DFT results

Compound	Case	Theory	Remark	ΔE_uptake of the ligand [eV]
HfF4(100) with one added HfF4 unit	reaction HfI* + F* + SiI4(g) → HfI2* + SiFI3(g) at the added Hf atom (originally bonded to 6 F), 1.52 nm² cell	ωB97M-V//r²SCAN+rVV10	not checked against measurements	-0.18
InF3(01-12) surface	reaction In(tfac)* + F* + Htfac(g) → In(tfac)2* + HF(g) (tfac = trifluoroacetylacetonate) at a top In atom (originally bonded to 6 F), 1.17 nm² slab cell	r²SCAN+rVV10	not checked against measurements; a state may be metastable	0.10
(01-12) face of α-AlF3 after addition of one AlF3 formula unit	reaction Al* + CH3CN(g) → Al(CH3CN)* at the added Al atom (originally bonded to 5 F), 1.92 nm² slab cell	ωB97M-V//r²SCAN+rVV10	not checked against measurements; a state may be metastable	-0.76
surface-fluorinated bixbyite Y2O3(111) (F coverage: 3.1 atoms/nm²)	reaction Y(NMe2)* + F* + Ga(NMe2)3(g) → Y(NMe2)2* + GaF(NMe2)2(g) at a top Y atom (originally bonded to 3 O and 3 F), 1.94 nm² slab cell	ωB97M-V//r²SCAN+rVV10	not checked against measurements; a state may be metastable	1.39
HfF4(100) surface	reaction Hf* + en(g) → Hf(en)* (en = ethylenediamine) at a top Hf atom (originally bonded to 6 F), 1.52 nm² slab cell	RPBE//r²SCAN+rVV10	not checked against measurements	-1.26
chlorinated monoclinic HfO2(-111) surface at a Cl coverage of 9.2 nm⁻²	reaction Hf(OiPr)2* + Cl* + iPrOH(g) → Hf(OiPr)3* + HCl(g) at a top Hf atom (originally bonded to 4 O and 3 Cl), 1.31 nm² slab cell	ωB97M-V//r²SCAN+rVV10	not checked against measurements; includes the strain of a crowded layer; may include a rearrangement of the surface	-0.15
ZrF4 in amorphous form	reaction Zr* + pyridine(g) → Zr(py)* (py = pyridine) at a top Zr atom (originally bonded to 6 F), 1.39 nm² slab cell	rev-vdW-DF2//r²SCAN+rVV10	not checked against measurements; one site of one small amorphous model	-1.39
SnF4(001) surface	reaction Sn(HCOO)* + F* + HCOOH(g) → Sn(HCOO)2* + HF(g) at a top Sn atom (originally bonded to 6 F), 1.65 nm² slab cell	HSE06-D3(BJ)//r²SCAN+rVV10	not checked against measurements	0.14
F-covered GaN(0001) having three F atoms for each four uppermost Ga	reaction Ga(NMe2)* + F* + Ga(NMe2)3(g) → Ga(NMe2)2* + GaF(NMe2)2(g) at a top Ga atom (originally bonded to 3 N and 3 F), 1.40 nm² slab cell	RPBE//r²SCAN+rVV10	not checked against measurements; a state may be metastable; the polar slab has an unscreened field	0.28
MgCl2(10-14) surface	reaction Mg(CH3COO)* + Cl* + CH3COOH(g) → Mg(CH3COO)2* + HCl(g) at a top Mg atom (originally bonded to 5 Cl), 1.56 nm² slab cell	RPBE//r²SCAN+rVV10	not checked against measurements	0.35
F-terminated m-ZrO2(-111) (18.0 F nm⁻²)	reaction Zr(OCH3)* + F* + CH3OH(g) → Zr(OCH3)2* + HF(g) at a top Zr atom (originally bonded to 6 F; already out on the surface, 6.4 Å from its lattice site), restructured surface, 1.33 nm² supercell	HSE06-D3(BJ)//r²SCAN+rVV10	not checked against measurements; includes a rearrangement of the surface; the surface has many rebuilt forms, and lower ones may exist; the surface is metastable, as it has a lower form	-0.05
CdF2(111) surface	reaction Cd* + CO(g) → Cd(CO)* at a top Cd atom (originally bonded to 7 F), 1.50 nm² slab cell	HSE06-D3(BJ)//r²SCAN+rVV10	not checked against measurements	-0.36
CoCl2(10-14) with one added CoCl2 unit	reaction Co(NMe2)* + Cl* + HNMe2(g) → Co(NMe2)2* + HCl(g) at the added Co atom (originally bonded to 4 Cl), 1.49 nm² cell	RPBE//r²SCAN+rVV10	not checked against measurements; its electronic state is in doubt	0.71
CuCl(110) surface	reaction Cu* + CH3CN(g) → Cu(CH3CN)* at a top Cu atom (originally bonded to 3 Cl), 1.60 nm² slab cell	rev-vdW-DF2//r²SCAN+rVV10	not checked against measurements; the whole slab distorted, so it may not be the real surface	-0.83
GaF3 in amorphous form	reaction Ga* + PMe3(g) → Ga(PMe3)* at a top Ga atom (originally bonded to 5 F), 1.39 nm² slab cell	rev-vdW-DF2//r²SCAN+rVV10	not checked against measurements; a state may be metastable; one site of one small amorphous model	-1.77
LaCl3(10-10) surface	reaction La(OCH3)2* + Cl* + CH3OH(g) → La(OCH3)3* + HCl(g) at a top La atom (originally bonded to 8 Cl), 1.96 nm² slab cell	HSE06-D3(BJ)//r²SCAN+rVV10	not checked against measurements; a state may be metastable	0.77
β-PbF2(111) surface	reaction PbI* + F* + SiI4(g) → PbI2* + SiFI3(g) at a top Pb atom (originally bonded to 7 F), 1.35 nm² slab cell	HSE06-D3(BJ)//r²SCAN+rVV10	not checked against measurements; may include a rearrangement of the surface	-1.22
YF3(010) with one added YF3 unit	reaction Y(hfac)* + F* + Hhfac(g) → Y(hfac)2* + HF(g) at the added Y atom (originally bonded to 6 F), 1.66 nm² cell	ωB97M-V//r²SCAN+rVV10	not checked against measurements	-0.33
CaF2(111)	reaction CaH* + F* + H2(g) → CaH2* + HF(g) at a top Ca atom (originally bonded to 7 F), 1.52 nm² cell	HSE06-D3(BJ)//r²SCAN+rVV10	not checked against measurements	2.33
FeF3(01-12) at its fivefold site	reaction Fe(acac)* + F* + Sn(acac)2(g) → Fe(acac)2* + SnF(acac)(g) at a top Fe atom (originally bonded to 5 F), 1.33 nm² cell	RPBE//r²SCAN+rVV10	not checked against measurements; a state may be metastable; crowded by its periodic images	1.31
clean α-Al2O3(0001)	reaction AlCl3* + CH3CN(g) → AlCl3(CH3CN)* at a top Al atom (originally bonded to 3 O), 1.37 nm² slab cell	RPBE//r²SCAN+rVV10	not checked against measurements; a state may be metastable	1.93
fluorinated β-Ga2O3 (010) surface with an F coverage of 11.6 nm⁻²	reaction Ga(tfac)2* + F* + Htfac(g) → Ga(tfac)3* + HF(g) (tfac = trifluoroacetylacetonate) at a top Ga atom (originally bonded to 3 F and 2 O), 1.37 nm² slab cell	HSE06-D3(BJ)//r²SCAN+rVV10	not checked against measurements; a state may be metastable; crowded by its periodic images; the surface is metastable, as it has a lower form	0.45